Calculated properties

[r2SCAN] Sc-doped wurtzite GaN with Sc on 16.7% of cation sites, (0001) thin film under +1% biaxial strain, one quasirandom Ga₄₀Sc₈N₄₈ supercell, monodomain state (remark: not checked against measurements): stiffness matrix element C11 = 303 GPa, stiffness matrix element C12 = 124 GPa, stiffness matrix element C13 = 108 GPa, stiffness matrix element C33 = 288 GPa, stiffness matrix element C44 = 88 GPa
[r²SCAN+rVV10] wurtzite AlN with 12.5% Mg and 12.5% Si on the cation sublattice, σ = 0, monodomain, single SQS configuration, Al₃₆Mg₆Si₆N₄₈ (remark: not checked against measurements): stiffness matrix element C11 = 381 GPa, stiffness matrix element C12 = 135 GPa, stiffness matrix element C13 = 106 GPa, stiffness matrix element C33 = 353 GPa, stiffness matrix element C44 = 115 GPa
[PBEsol] polar orthorhombic (Pca21) ZrO₂ with Ti on 6.25% of the cation sites, cell and ions relaxed to zero stress, single Zr₃₀Ti₂O₆₄ SQS cell, single-domain state, 1 along the long axis, 3 along P measured from the fluorite phase (remark: not checked against measurements): stiffness matrix element C11 = 318 GPa, stiffness matrix element C22 = 359 GPa, stiffness matrix element C33 = 352 GPa, stiffness matrix element C23 = 112 GPa, stiffness matrix element C13 = 86 GPa, stiffness matrix element C12 = 118 GPa
[LDA] Y-doped wurtzite AlN with Y on 8.33% of cation sites, (0001) thin film under +2% biaxial strain, one quasirandom Al₄₄Y₄N₄₈ supercell, monodomain state (remark: not checked against measurements): stiffness matrix element C11 = 323 GPa, stiffness matrix element C12 = 122 GPa, stiffness matrix element C13 = 116 GPa, stiffness matrix element C33 = 267 GPa, stiffness matrix element C44 = 113 GPa
[r2SCAN] wurtzite Al0.67Sc0.33N with B on 8.33% of the cation sites, (0001) film at +1% biaxial strain, one quasi-random Al28Sc16B4N48 cell, single domain (remark: not checked against measurements): stiffness matrix element C11 = 294 GPa, stiffness matrix element C12 = 141 GPa, stiffness matrix element C13 = 121 GPa, stiffness matrix element C33 = 181 GPa, stiffness matrix element C44 = 105 GPa
[r2SCAN] polar orthorhombic (Pca21) HfO2 with La on 6.25% of the cation sites and Nb on 6.25% of the cation sites, (001) film at +2% biaxial strain, one quasi-random Hf28La2Nb2O64 cell, single domain, axis 1 the long one and 3 along the polarization as counted from fluorite (remark: not checked against measurements): stiffness matrix element C11 = 90 GPa, stiffness matrix element C22 = 331 GPa, stiffness matrix element C33 = 332 GPa, stiffness matrix element C23 = 92 GPa, stiffness matrix element C13 = 12 GPa, stiffness matrix element C12 = 9 GPa
[PBEsol] polar Pca2₁ ZrO₂ containing In on 6.25% of cation sites together with compensating O-site vacancies on 1.56% of O sites, (111) film, -2% biaxial strain, Zr₃₀In₂O₆₃ SQS cell, single domain, axis 1 = long axis, axis 3 ∥ P (fluorite reference) (remark: not checked against measurements): stiffness matrix element C11 = 384 GPa, stiffness matrix element C22 = 377 GPa, stiffness matrix element C33 = 370 GPa, stiffness matrix element C23 = 135 GPa, stiffness matrix element C13 = 133 GPa, stiffness matrix element C12 = 167 GPa
[LDA] polar Pca2₁ HfO₂ containing In on 6.25% of cation sites together with compensating O-site vacancies on 1.56% of O sites, (001) film, +2% biaxial strain, Hf₃₀In₂O₆₃ SQS cell, single domain, axis 1 = long axis, axis 3 ∥ P (fluorite reference) (remark: not checked against measurements): stiffness matrix element C11 = 318 GPa, stiffness matrix element C22 = 380 GPa, stiffness matrix element C33 = 366 GPa, stiffness matrix element C23 = 121 GPa, stiffness matrix element C13 = 102 GPa, stiffness matrix element C12 = 111 GPa
[r2SCAN] polar orthorhombic (Pca21) Hf0.5Zr0.5O2 with Al on 6.25% of the cation sites and compensating vacancies on 1.56% of the O sites, (111) film at -1% biaxial strain, one quasi-random Hf15Zr15Al2O63 cell, single domain, axis 1 the long one and 3 along the polarization as counted from fluorite (remark: not checked against measurements): stiffness matrix element C11 = 336 GPa, stiffness matrix element C22 = 402 GPa, stiffness matrix element C33 = 405 GPa, stiffness matrix element C23 = 136 GPa, stiffness matrix element C13 = 106 GPa, stiffness matrix element C12 = 134 GPa
[LDA] polar orthorhombic (Pca21) Hf0.5Zr0.5O2 with Ce on 12.5% of the cation sites, (111) film at -2% biaxial strain, one quasi-random Hf14Zr14Ce4O64 cell, single domain, axis 1 the long one and 3 along the polarization as counted from fluorite (remark: not checked against measurements): stiffness matrix element C11 = 417 GPa, stiffness matrix element C22 = 411 GPa, stiffness matrix element C33 = 394 GPa, stiffness matrix element C23 = 156 GPa, stiffness matrix element C13 = 161 GPa, stiffness matrix element C12 = 186 GPa
[r2SCAN] Ca-doped wurtzite ZnO with Ca on 4.17% of cation sites, σ = 0, monodomain, single SQS configuration, Zn₄₆Ca₂O₄₈ (remark: not checked against measurements): stiffness matrix element C11 = 203 GPa, stiffness matrix element C12 = 126 GPa, stiffness matrix element C13 = 112 GPa, stiffness matrix element C33 = 204 GPa, stiffness matrix element C44 = 37 GPa
[r2SCAN] In-doped wurtzite AlN with In on 16.7% of cation sites, (0001) thin film under -3% biaxial strain, one quasirandom Al₄₀In₈N₄₈ supercell, monodomain state (remark: not checked against measurements): stiffness matrix element C11 = 413 GPa, stiffness matrix element C12 = 174 GPa, stiffness matrix element C13 = 112 GPa, stiffness matrix element C33 = 435 GPa, stiffness matrix element C44 = 94 GPa
[r2SCAN] polar orthorhombic (Pca21) ZrO2 with Ce on 12.5% of the cation sites, with the dopants clustered on neighbouring sites, stress-free, Zr28Ce4O64 cell, single domain, axis 1 the long one and 3 along the polarization as counted from fluorite (remark: not checked against measurements): stiffness matrix element C11 = 323 GPa, stiffness matrix element C22 = 377 GPa, stiffness matrix element C33 = 373 GPa, stiffness matrix element C23 = 131 GPa, stiffness matrix element C13 = 106 GPa, stiffness matrix element C12 = 130 GPa
[r²SCAN+rVV10] B-doped wurtzite Al₀.₇₅Sc₀.₂₅N with B on 4.17% of cation sites, σ = 0, monodomain, single SQS configuration, Al₃₄Sc₁₂B₂N₄₈ (remark: not checked against measurements): stiffness matrix element C11 = 333 GPa, stiffness matrix element C12 = 152 GPa, stiffness matrix element C13 = 132 GPa, stiffness matrix element C33 = 249 GPa, stiffness matrix element C44 = 107 GPa
[HSE06] Gd-doped wurtzite Al₀.₇₅Sc₀.₂₅N with Gd on 16.7% of cation sites, σ = 0, monodomain, single SQS configuration, Al₂₈Sc₁₂Gd₈N₄₈ (remark: not checked against measurements): stiffness matrix element C11 = 259 GPa, stiffness matrix element C12 = 137 GPa, stiffness matrix element C13 = 125 GPa, stiffness matrix element C33 = 201 GPa, stiffness matrix element C44 = 87 GPa
[HSE06] polar Pca2₁ Hf₀.₅Zr₀.₅O₂ containing Ca on 3.12% of cation sites together with compensating O-site vacancies on 1.56% of O sites, cell and ions relaxed to zero stress, single Zr₁₆Hf₁₅CaO₆₃ SQS cell, single-domain state, 1 along the long axis, 3 along P measured from the fluorite phase (remark: not checked against measurements): stiffness matrix element C11 = 354 GPa, stiffness matrix element C22 = 398 GPa, stiffness matrix element C33 = 397 GPa, stiffness matrix element C23 = 130 GPa, stiffness matrix element C13 = 106 GPa, stiffness matrix element C12 = 138 GPa